Computed values

rev-vdW-DF2 gives W(110) with one top-layer W atom replaced by F (F moves off-site on relaxation) (remark: this method missed its lab check on pure metals; metastable, as the impurity lies lower away from the site) a substitutional formation energy E_f (μ_F from gaseous HF minus 1/2 H2, μ_W from bulk solid W) of 0.12 eV and an E_seg (vs. equivalent site 4.4 Å deep, negative when this site is preferred) of -4.50 eV.

RPBE on rescaled rev-vdW-DF2 geometries gives C substituting for one Si atom at a depth of 1.4 Å in Si-terminated RhSi(011) (MnP structure) (axis convention b < a < c, C relaxes away from the substitutional site) (remark: the same calculation in rev-vdW-DF2 missed its lab check on pure metals) a ΔE for host + CH4(g) → host with C in place of one Si + 2 H2(g) + Si(s) of 4.91 eV and an E_seg (vs. equivalent site 4.2 Å deep, negative when this site is preferred) of -0.40 eV.